Within harmonic transition-state theory on r²SCAN+rVV10//rev-vdW-DF2, the reaction Mo(cyclo[C(CHCH3)CHCHCHCHCH])(PhEt)* → Mo(PhEt)* + cyclo[C(CHCH3)CHCHCHCHCH]* on Mo(321) (PhEt: ethylbenzene) (remark: the same calculation in rev-vdW-DF2 missed its lab check on barriers; only an estimate, as no saddle converged) is found to have a lg(k_rev/s⁻¹) at 300 °C, site-normalised, unit coverages of -10.0. Within harmonic transition-state theory on r²SCAN+rVV10//rev-vdW-DF2, the elementary step BH2Cl* + * → BHCl* + H* on Rh(211) (remark: the same calculation in rev-vdW-DF2 missed its lab check on barriers; the slab's lower magnetic state isn't used) is found to have a lg(k_rev/s⁻¹) at 300 °C, site-normalised, unit coverages of 8.6 and a log10 of the reaction probability per gas-surface collision at 300 °C of 0.0. the reaction SiI3OH* → SiI3* + OH* on Si-terminated tetragonal MoSi2(112) was studied in harmonic transition-state theory on RPBE//rev-vdW-DF2 (remark: only an estimate, as no saddle converged; further bonds break past the saddle), where its lg(k_rev/s⁻¹) at 300 °C, site-normalised, unit coverages equals 1.1 and its log10 of the reaction probability per gas-surface collision at 300 °C equals -7.8. the reaction AlH2* + CuCl* → AlH2Cl* + Cu* on Cu(111) was studied in harmonic transition-state theory on RPBE//rev-vdW-DF2 (remark: the saddle is only one stage's, and another may be higher; DFT didn't follow the whole path), where its lg(k_rev/s⁻¹) at 300 °C, site-normalised, unit coverages equals 8.6. Within harmonic transition-state theory on optB88-vdW//rev-vdW-DF2, the surface reaction SiClN(C(CH3)(NCH(CH3)2))(CH(CH3)2)(ads) → SiN(C(CH3)(NCH(CH3)2))(CH(CH3)2)(ads) + Cl(ads) on δ-Ni2Si(100) with Ni termination (lattice parameters b < a < c) (remark: the same calculation in rev-vdW-DF2 missed its lab check on barriers; the surface itself rearranges) is found to have a lg(k_rev/s⁻¹) at 300 °C, site-normalised, unit coverages of 7.1. Within harmonic transition-state theory on RPBE//rev-vdW-DF2, the reaction SiF2I2* → SiF2I* + I* on Si-terminated C54-TiSi2(111) is found to have a lg(k_rev/s⁻¹) at 300 °C, site-normalised, unit coverages of 1.9 and a log10 of the reaction probability per gas-surface collision at 300 °C of -10.2. Within harmonic transition-state theory on r²SCAN+rVV10//rev-vdW-DF2, the loss of one Cl atom from adsorbed Si2Cl6 to the Co/Si-terminated CoSi(100) surface, leaving SiCl2SiCl3* and Cl* (remark: the same calculation in rev-vdW-DF2 missed its lab check on barriers; an adsorbate has partly split; the slab's lower magnetic state isn't used) is found to have a lg(k_rev/s⁻¹) at 300 °C, site-normalised, unit coverages of 1.7. Within harmonic transition-state theory on r²SCAN+rVV10//rev-vdW-DF2, the reaction CH2CHC* → CHCHC* + H* on Mo/N-terminated β-Mo2N(001) (remark: the same calculation in rev-vdW-DF2 missed its lab check on barriers) is found to have a lg(k_rev/s⁻¹) at 300 °C, site-normalised, unit coverages of 5.6. the surface dissociation step H2(ad) → 2 H(ad) on ruthenium(0001) was studied in harmonic transition-state theory on rev-vdW-DF2 (remark: this method missed its lab check on barriers; it probably has a faster way to split), where its lg(k_rev/s⁻¹) at 300 °C, site-normalised, unit coverages equals 7.5 and its log10 of the reaction probability per gas-surface collision at 300 °C equals 0.0. Within harmonic transition-state theory on RPBE//rev-vdW-DF2, the splitting of surface-bound SiCl3OC(CH3)(CHC(CH3)(O)) into surface-bound SiCl2OC(CH3)(CHC(CH3)(O)) and one Cl adatom on the CsCl-type RuSi(110) slab terminated by Ru and Si is found to have a lg(k_rev/s⁻¹) at 300 °C, site-normalised, unit coverages of -5.2 and a log10 of the reaction probability per gas-surface collision at 300 °C of -24.8. Within harmonic transition-state theory on RPBE//rev-vdW-DF2, the elementary step AlHF* + * → AlH* + F* on Ir(111) is found to have a lg(k_rev/s⁻¹) at 300 °C, site-normalised, unit coverages of 11.3. *CH3C → *CH2C + *H on t-WSi2(112) (tetragonal phase, Si-terminated) was studied in harmonic transition-state theory on r²SCAN+rVV10//rev-vdW-DF2 (remark: the same calculation in rev-vdW-DF2 missed its lab check on barriers; the surface itself rearranges), where its lg(k_rev/s⁻¹) at 300 °C, site-normalised, unit coverages equals 2.7. Within harmonic transition-state theory on r²SCAN+rVV10//rev-vdW-DF2, splitting of CoH(PF2)(PF3)* into CoH(PF2)* + PF3* on the mixed aluminum/cobalt-terminated CoAl(110) surface (remark: the same calculation in rev-vdW-DF2 missed its lab check on barriers; the energy of spin polarization is rev-vdW-DF2's; an earlier saddle may be higher; the slab's lower magnetic state isn't used) is found to have a lg(k_rev/s⁻¹) at 300 °C, site-normalised, unit coverages of 5.5. SiHN(CH3)2(a) → SiN(CH3)2(a) + H(a) on the Si-terminated (10-12) face of NbSi2 was studied in harmonic transition-state theory on optB88-vdW//rev-vdW-DF2 (remark: the same calculation in rev-vdW-DF2 missed its lab check on barriers), where its lg(k_rev/s⁻¹) at 300 °C, site-normalised, unit coverages equals 9.2. the loss of one F atom from adsorbed AlHF to the Al/Rh-terminated RhAl(110) surface, leaving AlH* and F* was studied in harmonic transition-state theory on RPBE//rev-vdW-DF2, where its lg(k_rev/s⁻¹) at 300 °C, site-normalised, unit coverages equals 11.1. Within harmonic transition-state theory on rev-vdW-DF2, the reaction Ti(C2H5)CpCl2* → Ti(C2H4)CpCl2* + H* on Al-terminated Al3Ti(110) (remark: this method missed its lab check on barriers; the barrier may be too low, as DFT didn't follow the whole path; the barrier may be far too high, as the path may not begin at the reactant's lowest pose) is found to have a lg(k_rev/s⁻¹) at 300 °C, site-normalised, unit coverages of 8.8. the reaction AlH(CH3)2Br* → AlH(CH3)Br* + CH3* on Al-terminated γ-TiAl(110) was studied in harmonic transition-state theory on r²SCAN+rVV10//rev-vdW-DF2 (remark: the same calculation in rev-vdW-DF2 missed its lab check on barriers; the slab's lower magnetic state isn't used; further bonds break past the saddle), where its lg(k_rev/s⁻¹) at 300 °C, site-normalised, unit coverages equals 9.1. SiCl2F2(a) → SiCl2F(a) + F(a) on the Si-terminated (111) face of CoSi2 was studied in harmonic transition-state theory on RPBE//rev-vdW-DF2, where its lg(k_rev/s⁻¹) at 300 °C, site-normalised, unit coverages equals -0.6 and its log10 of the reaction probability per gas-surface collision at 300 °C equals -17.6. Within harmonic transition-state theory on RPBE//rev-vdW-DF2, the decomposition SiClI2* → SiClI* + I* over Si-terminated PtSi(011), indexed with b < a < c (remark: further bonds break past the saddle) is found to have a lg(k_rev/s⁻¹) at 300 °C, site-normalised, unit coverages of 9.2. the reaction SiH4* + Cl* → SiH3* + HCl* on Ni/Si-terminated NiSi(010) (axes b < a < c) was studied in harmonic transition-state theory on r²SCAN+rVV10//rev-vdW-DF2 (remark: the same calculation in rev-vdW-DF2 missed its lab check on barriers; a pose with a barely broken bond is lower), where its lg(k_rev/s⁻¹) at 300 °C, site-normalised, unit coverages equals 10.2. Within harmonic transition-state theory on RPBE//rev-vdW-DF2, the reaction Al(hfac)Cl2* → AlCl2* + hfac* on Al-terminated θ-CuAl2(001) (hfac: hexafluoroacetylacetonate) (remark: the surface itself rearranges; DFT didn't follow the whole path) is found to have a lg(k_rev/s⁻¹) at 300 °C, site-normalised, unit coverages of 5.7. IrCl3* + SiCl3* → IrCl2* + SiCl4* on the Si-terminated IrSi(011) surface (b < a < c) was studied in harmonic transition-state theory on RPBE//rev-vdW-DF2 (remark: the barrier may be far too high, as the path may not begin at the reactant's lowest pose; the path may not begin at the reactant's pose; further bonds break past the saddle), where its lg(k_rev/s⁻¹) at 300 °C, site-normalised, unit coverages equals -1.1. SiCl2(CH3)2* dissociation into SiCl2CH3* and CH3* on W(110) was studied in harmonic transition-state theory on RPBE//rev-vdW-DF2 (remark: a lower path, on which other bonds change too, may exist), where its lg(k_rev/s⁻¹) at 300 °C, site-normalised, unit coverages equals -8.4 and its log10 of the reaction probability per gas-surface collision at 300 °C equals -18.0. the reaction Al(CH3)3Br* + ScBr2* → Al(CH3)2Br* + Sc(CH3)Br2* on Al/Sc-terminated Al3Sc(111) was studied in harmonic transition-state theory on optB88-vdW//rev-vdW-DF2 (remark: the same calculation in rev-vdW-DF2 missed its lab check on barriers; the saddle is only one stage's, and another may be higher; DFT didn't follow the whole path), where its lg(k_rev/s⁻¹) at 300 °C, site-normalised, unit coverages equals 6.3.